Calculated properties

Ta-Fe-Co-Ni compound TaFeCoNi [Pmmm] by DFT-r2SCAN → average Ta Bader charge 1.20 e, average Fe Bader charge -0.11 e, average Co Bader charge -0.48 e, average Ni Bader charge -0.60 e